[rVV10] HfPtSe3Te in No. 8: near-Fermi-level density of states (DOS, window half-width ≈ 0.4 eV) = 0.253 states/eV per atom
[PBEsol] Ir-Pd-Ga compound Ir2PdGa3 in No. 123, (1 1 0)-oriented surface, 4.1 Å thick layer: surface energy = 1.8 J/m²
[PBEsol] Cu-Al compound Cu2Al in No. 63, (0 0 1)-oriented surface, 8.5 Å thick layer: workfunction = 4.8 eV
[r2SCAN+D3(BJ)] Ag2HgSnS2Te2 in No. 5, arsenic replacing sulfur (As(S)), 1 out of 8: calculated gap between the highest occupied and lowest unoccupied levels = 0.000 eV